First-principles data

WMoN2 [P3m1, no. 156]
functional: PET-OMAD-S (machine-learned potential)
lowest optical-branch frequency at the BZ center (negative for an imaginary mode): 91.87 cm⁻¹

RuNiSi4 [R-3m]
functional: MACE-MPA-0 (machine-learned potential)
lowest optical-branch frequency at the BZ center (negative for an imaginary mode): 59.28 cm⁻¹

CdZnS2 [P3m1, no. 156], -3.6% uniaxial strain along [0001], other dimensions held
functional: GGA-PBEsol
lowest optical-branch frequency at the BZ center (negative for an imaginary mode): 43.13 cm⁻¹
mean high-frequency relative permittivity: 6.136

hcp magnesium, at 8 GPa
functional: SCAN
lowest optical-branch frequency at the BZ center (negative for an imaginary mode): 159.1 cm⁻¹